{"compound": "SiO2", "space_group": "C222_1", "system": "(110) slab, 4.3 Å film", "method": "DFT (PBE)", "remark": "doubtful: it includes the strain energy of another functional's geometry", "surface energy [J m-2]": 0.6, "observed": "SiO2 (phase not stated): mean surface energy = 0.3 J/m²"}
{"compound": "monoclinic HfO2", "system": "(001) slab, 13.2 Å film", "method": "r2SCAN+SOC", "remark": "doubtful: it includes the strain energy of another functional's geometry", "surface energy [J m-2]": 1.7}
{"compound": "LiSr2Ge3", "space_group": "Pnnm", "system": "(010) slab, 5.9 Å film", "method": "r2SCAN meta-GGA", "remark": "doubtful: it includes the strain energy of another functional's geometry", "surface energy [J m-2]": 0.4}
{"compound": "α-Bi2Pd", "space_group": "C2/m", "system": "(001) surface, 11.2 Å film", "method": "DFT-LDA", "remark": "doubtful: it includes the strain energy of another functional's geometry", "surface energy [J m-2]": 0.6}
{"compound": "In2AlP3", "space_group": "P3m1", "system": "(11-20) slab, 4.1 Å film", "method": "DFT (PBEsol)", "surface energy [J m-2]": 0.6}
{"compound": "NbW2Mo2", "space_group": "Fmm2", "system": "(010) surface, 9.0 Å film", "method": "AM05", "remark": "doubtful: it includes the strain energy of another functional's geometry", "surface energy [J m-2]": 3.3}
{"compound": "WSnO4", "space_group": "Cmmm", "system": "(100) slab, 6.8 Å film", "method": "RPBE", "remark": "doubtful: it includes the strain energy of another functional's geometry", "surface energy [J m-2]": 0.6}
{"compound": "PtPdGeSi", "space_group": "Pmc21", "system": "(010) surface, 12.2 Å film", "method": "vdW-DF-C09", "remark": "doubtful: it includes the strain energy of another functional's geometry", "surface energy [J m-2]": 1.9}
{"compound": "fcc Ru", "system": "(111) slab, 13.0 Å film", "method": "MS2", "remark": "doubtful: it includes the strain energy of another functional's geometry", "surface energy [J m-2]": 2.8}
{"compound": "B20 CoSi", "space_group": "P2_13", "system": "(001) slab, 6.6 Å film", "method": "PET-OMat-S (machine-learned potential)", "surface energy [J m-2]": 1.9}
{"compound": "Ga3Al2P5", "space_group": "R3m", "system": "(11-20) slab, 5.8 Å film", "method": "PET-OMAD-S (machine-learned potential)", "surface energy [J m-2]": 1.0}
{"compound": "SiAl2", "space_group": "P-3m1", "system": "(10-10) slab, 7.4 Å film", "method": "PW91", "surface energy [J m-2]": 0.7}
{"compound": "Pd2GeSi", "space_group": "Pmn21", "system": "(100) surface, 5.2 Å film", "method": "DFT (PBE)", "surface energy [J m-2]": 1.1}
{"compound": "Na2SeO", "space_group": "P4/mmm", "system": "(110) slab, 6.2 Å film", "method": "MACE-MPA-0 (machine-learned potential)", "surface energy [J m-2]": 0.4}
{"compound": "KFe2As2", "space_group": "I4/mmm", "system": "(101) slab, 3.6 Å film", "method": "DFT (PBE)", "surface energy [J m-2]": 0.8}
{"compound": "γ-AlH3", "system": "(010) slab, 7.3 Å film", "method": "PBEsol+D3(BJ)", "remark": "doubtful: the cells may differ in a second way, such as a distortion that only some of them made, so their differences needn't come from the stated change", "surface energy [J m-2]": 0.4}